| Compound | Space group | Case | Functional | Remark | Result |
|---|---|---|---|---|---|
| β-silicon nitride | - | O_{N}-H_{i} complex, on the N site with 3 Si neighbours at a mean 1.73 Å, net spin 0 μB at charge +2 and 1 μB at charge +1 | DFT-r2SCAN | one charge is never the lowest (negative U); the pair isn't bound at some charges; such values missed their lab check | ΔE_rel at q = +2, initial geometry q = +1 2.03 eV; Huang–Rhys factor S for relaxation in charge state +2 from the geometry of charge state +1 35; 1D effective phonon energy ħΩ, charge +2, +2/+1 CCD 54 meV; 1D effective phonon energy ħΩ, charge +1, +2/+1 CCD 40 meV; PL FWHM (0 K, hole capture, initial charge +1) 0.62 eV |
| α-quartz SiO2 | P3221 | S on O's site next to Sn on Si's site, charge -1, spin 1/2, about C1 symmetry, nucleus: O with 1 Si at 1.58 Å and 1 Sn at 1.98 Å, 1.98 Å from the atom with the most spin | DD-PBE0 on HSE06 geometries | - | ¹⁷O Fermi contact term -35.9 MHz; A_dip(¹⁷O) (A∥ = A_iso + 2A_dip) -5.46 MHz; quadrupolar coupling constant χ of oxygen-17 -4.54 MHz; atomic spin population (Voronoi partitioning) 0.032 electrons |
| β-gallium(III) oxide | - | Sr_{Ga} defect, on the Ga site with 6 O neighbours at a mean 2.00 Å, net spin 1 μB at charge 0 and 0 μB at charge -1 | DFT-r2SCAN | the same atoms are lower as another defect; this method missed its lab check | trap level Et − Ev (0/1-) 0.27 eV; trap depth Ec − Et (0/1-) 2.75 eV |
| InGaZnO4 (amorphous, low density, 4.75 g/cm³) | - | O atom (bonded to 1 In and 2 Ga; 3.47 Å from the defect) at interstitial H (charge -1; as a hydroxyl; nearest metals In at 2.5 Å, Zn at 2.7 Å, Zn at 2.7 Å, In at 3.6 Å and Ga at 3.6 Å) | DFT-r2SCAN | not checked against measurements; a learned potential made the glass; metals trap two of the electrons, and in HSE06 such forms are almost never as stable as charge +1; without the cell's charged background, about 0.2 eV higher per unit of positive charge; with the core hole its sign may differ | O 1s binding energy shift in the initial-state approximation, relative to the O mean in the pristine film 0.34 eV; ΔEB(O 1s, initial state) with respect to the same site in the defect-free cell 0.01 eV |
| layered hexagonal (held flat) GaN with P on 2.08% of the anion sites | - | stress-free, Ga48PN47 cell | HSE06 on r2SCAN+rVV10 geometries | not checked against measurements | E − Ewz 492.3 meV per formula unit |
| monoclinic HfO2 | P21/c | In on Hf's site next to Sc on Hf's site, charge -1, spin 1/2, about C1 symmetry, nucleus: O with 1 Hf at 2.10 Å, 1 Sc at 2.10 Å, 1 In at 2.40 Å and 1 O at 2.40 Å, with the most spin | r2SCAN on HSE06 geometries | a lower, rearranged state exists | quadrupolar coupling constant χ of oxygen-17 -11.9 MHz; atomic spin population (Voronoi partitioning) 0.643 electrons |
| wurtzite AlN with Sb on 8.33% of the cation sites | - | stress-free, one quasi-random Al44Sb4N48 cell, lowest unconstrained path found for polarization reversal in 48 formula units | HSE06 on r2SCAN+rVV10 geometries | the saddle is unconfirmed | theoretical energy gap (at the transition state) 1.51 eV |
| amorphous In-Zn mixed oxide with a molar In-to-Zn ratio of 1:3 | - | O atom (bonded to 4 Zn; 2.51 Å from the defect) at an O vacancy with one H 2.2 Å away (charge -1; as H on metal; the missing O was bonded to 1 In and 3 Zn; the metals nearest to the vacant site are Zn at 1.6 Å, In at 1.9 Å, Zn at 2.1 Å, Zn at 2.2 Å and Zn at 3.2 Å) | HSE06 on r2SCAN geometries | such values missed their lab check; a learned potential made the glass; the structure isn't a minimum in HSE06; it may ionize in a larger cell; metals trap two of the electrons, and in HSE06 such forms are almost never as stable as charge +1 | C_Q(¹⁷O) 2.74 MHz |
| 1L Ga2SeTe2 (α-In2Se3 prototype, bottom→top Se-Ga-Te-Ga-Te) | - | the polar form is the one with its fourfold metal below, lowest form kept from a search in a 2×2 cell, on the polar form's lattice, space group P1 | r2SCAN+rVV10 | not checked against measurements; rough, as the gap is nearly or fully closed; the gap closes away from the polar form, so it's sensitive to the k-mesh; the polar form is unstable; only roughly relaxed, and may have returned to the polar or another known form | energy measured from that of the polar configuration -209.00 meV per 5-atom cell |
| surface reaction N2H4(ads) → 2 NH2(ads) on Mo(110) with C6H6 preadsorbed at a coverage of 1.7 nm⁻² | - | 1.75 nm² cell | harmonic transition-state theory on optB88-vdW//rev-vdW-DF2 | the same calculation in rev-vdW-DF2 missed its lab check on clean surfaces' barriers; any barrier to entering the layer is left out | log10 of the reactive sticking coefficient at 300 °C, neglecting site blocking by the layer 0.0 |
| clean Co(0001) single-crystal surface | - | ordered monolayer of the carboxylic acid C7HF5O2 (R-COOH → RCOO* + ½ H2, R = pentafluorophenyl), 3.81 molecules per nm², 2 per cell | optB88-vdW on rev-vdW-DF2 geometries | this kind of calculation missed its lab check; such changes were mostly too negative; noisy by about 0.05 eV | work function shift ΔΦ on coating 0.20 eV |
| CH3 on Si-terminated NbSi2(10-12) with 16.3 F atoms per nm² preadsorbed | - | 1.53 nm² cell | rev-vdW-DF2 | the surface itself rearranges; the layer rearranges into a higher form than its reference, and a lower one may exist; the layer has a lower arrangement that the search missed; may include a further rebuilding of the surface | net Bader charge of the adsorbate -0.51 e; ΔΦ_ads 0.02 eV; highest unscaled harmonic adsorbate frequency ω_max 3062 1/cm |